Ni4Fe3Pt (I4/mmm); EAM (force field); bulk modulus 174 GPa
NbWAl6 (P4/mmm, No. 123); r2SCAN meta-GGA (remark: doubtful); density of states within about 0.4 eV of the Fermi level 0.344 states/eV per atom
L12 Fe3Pt (111) surface, thickness t = 8.5 Å; revPBE (remark: doubtful: it includes the strain energy of another functional's geometry); surface energy 1.88 J/m2
Si3C2Ge (I-4m2), Bi substituting for Si (next to 4 C), 1 in 15; DFT (PBE); lattice constant a 3.342 Å; lattice constant c 15.12 Å; mean distance from the doped site to its 4 nearest neighbours 2.459 Å; change in volume per atom 5.310 %
Zn15PS14 (Cm); r2SCAN meta-GGA (remark: doubtful); largest spin moment on one atom 0.020 μB
ordered NiSe0.5S0.5 (11-20) surface (P-6m2, No. 187), thickness t = 3.6 Å; DFT (PBE); work function 4.84 eV
ordered Sn1.5Si1.5N4 (Pm, No. 6); PET-OMAD-S (machine-learned potential); formation energy -0.41 eV/atom
CoNiSi4 (R-3m, No. 166), neutral Co_Si defect (10-fold site), 24-atom supercell, referenced to the pure elements; DFT (PBEsol); formation energy 1.35 eV
Ir3Co7 (P3m1, No. 156), Ni_Co defect (site 6 of 7), with 4.76% nickel; optB88-vdW (remark: doubtful: differences from other cells or methods may come from unequal k-meshes, smearings or other settings); net spin moment of the cell 33.06 μB
Ru2Ni3PtAl6 (Cm, No. 8); DFT (PBEsol); formation energy -0.75 eV/atom
RuIr (11-20) surface (R-3m, No. 166), thickness t = 4.0 Å; DFT (PBEsol); work function 4.76 eV
SrCaN (P2/m), (110) surface, 9.5 Å film; r2SCAN meta-GGA; surface energy 0.61 J/m2
rutile vanadium(IV) oxide (100) surface (P4_2/mnm, No. 136), thickness t = 6.8 Å; DFT (PBE); density of states within about 0.2 eV of the Fermi level 0.851 states/eV per atom
MoPtNi (Imm2), neutral Mo-on-Ni antisite, 27-atom cell, from the pure elements; SevenNet-0 (machine-learned potential); formation energy 0.52 eV
titanium(IV) oxide-II (001) surface (Pbcn, No. 60), thickness t = 9.8 Å; r2SCAN meta-GGA; surface energy 1.31 J/m2 [experiment: TiO2 (rutile, P42/mnm): mean surface energy = 2.2 J/m² (anhydrous surface)]
zinc-blende CdSe (F-43m), (110) surface, 8.8 Å film; MS2 (remark: doubtful: it includes the strain energy of another functional's geometry); surface energy 0.32 J/m2
ordered WS0.5Se1.5 (P3m1, No. 156), neutral Vac_Se defect (site 1 of 3), supercell of 24 atoms; HSE06@PBE; theoretical widest gap near the Fermi level 1.041 eV; theoretical gap between filled and empty levels 1.041 eV
beta-gallium sesquioxide (100) surface, thickness t = 18.2 Å; DFT-LDA (remark: doubtful: it includes the strain energy of another functional's geometry); surface energy 0.84 J/m2
ZrNbN2 (Pmma, No. 51), neutral Vac_N defect (next to 2 Nb and 4 Zr), supercell of 32 atoms; revTPSS; density of states within about 0.4 eV of the Fermi level 0.403 states/eV per atom
MgZn2O3 (Cm, No. 8), Li_Zn defect (site 1 of 4), substituted fraction x = 1/12; PBE+D3 (remark: doubtful: it includes the strain energy of another functional's geometry); substitution energy 0.61 eV
MoS2, sheet; HSE06@PBE; electron affinity 3.70 eV
wurtzite gallium monophosphide (P6_3mc, No. 186), neutral Vac_P defect, gallium-rich, 36 atoms/cell; DFT (PBE); formation energy 2.51 eV
C (R-3m), sheet, 3 layers; DFT (PBE); work function 4.34 eV [experiment: C (graphene): work function = 4.5 eV (monolayer, neutral graphene)]
ordered Mg0.6Zn0.4O (010) surface (Immm, No. 71), thickness t = 6.4 Å; DFT (PBEsol); mean distance to the nearest neighbour 2.100 Å; distance between the film's outermost nuclei 4.325 Å; shortest distance between two atoms 2.074 Å